Simulation summary

Crystal; Symmetry; Case; Theory; Remark; Result
BaThBr₆; Pmma; neutral barium interstitial (Baᵢ), pure-element reservoirs, 32-atom supercell; rVV10; doubtful: this method may have relaxed the cell to another structure than the given one; formation energy E_f -0.06 eV
YSc₃AlN₅; Cm; manganese dopant on a scandium site (Mn_Sc) (site 3 of 3), 1 out of 9; PBE0; doubtful; theoretical largest spacing between adjacent energy levels near the Fermi level 1.966 eV
TaMoC₂; P6̄m2; -; DFT (PBE); -; "C33 788.4 GPa; C44 157.2 GPa; polycrystalline Poisson's ratio ν (Hill average) 0.260"
(110)-oriented ordered PbS₀.₅Se₀.₅ surface; P4mm; 9.2 Å thick film; DFT (PBE); -; VBM depth below vacuum 4.57 eV
GeSb₂Te₄; R3m; 2D sheet, 1-layer slab; rev-vdW-DF2; -; theoretical smallest valence-to-conduction band gap at the same k-point 0.565 eV
(001)-oriented Ir surface; -; 9.6 Å thick film; WC; -; N(E) within ~0.2 eV of E_F 1.004 states/eV per atom
(100)-oriented Ga₆P₃Sb₂As surface; C2; 6.1 Å thick film; HSE06@PBE; -; EA 4.47 eV
NaLi₃Nb₄O₁₂; R3; -; DFT (PBEsol); -; atomic volume 10.9 Å³ per atom
LaAgW2O8; C2/m; -; DFT (r2SCAN); doubtful: it includes the strain energy of another functional's geometry; enthalpy of formation -2.47 eV atom⁻¹
rutile-type ZrO₂; P4₂/mnm; bismuth dopant on a zirconium site (Bi_Zr), 1 out of 8; r²SCAN+D3(BJ)-ATM; doubtful; "total spin moment m_s of the cell 0.499 μ_B; max. atomic spin moment m_s 0.065 μ_B"
ordered Ga₁.₅Al₀.₅S₃; R3; lead dopant on a gallium site (Pb_Ga) (site 2 of 3), 1 out of 9; DFT (r2SCAN); -; "lattice constant a 6.191 Å; unit-cell edge length c 16.84 Å; avg. dopant–NN distance (6 neighbors) 2.766 Å; relative change in volume per atom 3.982 %"
Se; P3₁21; neutral lithium in an interstitial position (Liᵢ), biaxially strained by -1% in the (0001) plane, supercell of 27 atoms, pure-element chemical potentials; SevenNet-l3i5+D3(BJ) (machine-learned potential); -; formation energy E_f -1.37 eV
TiGaCl₆; -; neutral titanium-site vacancy (V_Ti) in a sheet, cell size N_atoms = 32; hybrid DFT (HSE06); -; "theoretical largest spacing between adjacent energy levels near the Fermi level 3.249 eV; theoretical gap between the highest occupied and lowest unoccupied levels 3.249 eV"
KCuF₃; Pm3̄m; gold dopant on a copper site (Au_Cu), doped with 25% gold; DFT (PBE); -; N(E) within ~0.4 eV of E_F 0.303 states/eV per atom
MgCdSSe; R3m; (11-20) surface, 4.2 Å film; DFT (PBEsol); -; VBM depth below vacuum 6.24 eV
Y2GeI2; R-3m; sheet, 3 layers; r²SCAN0; -; theoretical smallest valence-to-conduction band gap at the same k-point 1.857 eV